Simulation summary

r2SCAN with semicore states gives an In atom (bonded to 5 O at 2.00 to 2.15 Å) in low-density a-InGaZnO4 (ρ = 5.53 g/cm³) (sample 6, generated by quenching, no defect introduced) (remark: such values missed their lab check, which had only other elements; a learned potential made the glass) a ¹¹⁵In NQCC (C_Q) of 195 MHz.